Calculations on Co on an Al site at the Σ7 (321)[-111] symmetric tilt grain boundary of CsCl-structured NiAl (solute on the Al site 0.5 Å away from the interface plane, boundary area of 0.92 nm² per solute atom) with DFT-r2SCAN (remark: not checked against measurements) yield an impurity segregation energy with respect to a substitutional lattice site in bulk NiAl (negative if bound) of -0.29 eV.